First-principles data

compound; symmetry; case; method; remark; energy of substitution [eV]
phi-AgIn2; I4/mcm; Ta substituting for Ag, 1 in 8; LDA; doubtful: it includes the strain energy of another functional's geometry; 1.40
AgZn2GaSe4; Pm; Co_Ga center, 1 in 4; PBEsol; doubtful; 1.59
monoclinic AlNbO4; -; Au_Nb center, 1 in 6; r²SCAN+rVV10; -; 12.92
Y2Zn4GaAl3; P-4m2; Hg substituting for Ga, 1 in 4; MACE-MPA-0 (machine-learned potential); -; 0.51
Ga4Al3P7; Imm2; Sn_Ga center (site 1 of 2), 1 in 8; HSE06; doubtful: it includes the strain energy of another functional's geometry; 2.12
WAlC2; P3m1; Si substituting for C (next to 1 Al and 3 W), 1 in 18; BLYP; doubtful: it includes the strain energy of another functional's geometry; 1.46
Cu2ZnGeTe4; I-42m; Pt_Ge center, 1 in 4; r2SCAN; doubtful; 0.48
In2Ge2O7; Fd-3m; Ni_In center, 1 in 8; PBEsol; -; 3.77
La2AuZnSi2; P-6m2; Y_La center, 1 in 8; PBEsol; -; 0.01
orthorhombic LaLuO3; -; Hf_Lu center, 1 in 8; r2SCAN; doubtful: two programs disagree under PBEsol; 1.85
Sr3Ag9In2; C2/m; Ba_Sr center (18-fold site), 1 in 6; r2SCAN; -; -0.14
BeCdGeO4; I-4; In_Ge center, 1 in 5; PBEsol; -; 3.74
Na2MnTiS4; P2/m; Ag substituting for Mn, 1 in 4; PBEsol; -; 1.51
MoPt2Cu; P4/mmm; Re_Mo center, 1 in 8; OFR2; doubtful: it includes the strain energy of another functional's geometry; 0.41
4H-SnS2; -; Bi_S center (site 2 of 2), 1 in 16; PBEsol+D3(BJ); doubtful: it includes the strain energy of another functional's geometry; 2.05
wurtzite CdSe; P6_3mc; Sb_Cd center, 1 in 18; PBEsol+D3(BJ); doubtful: it includes the strain energy of another functional's geometry; 2.34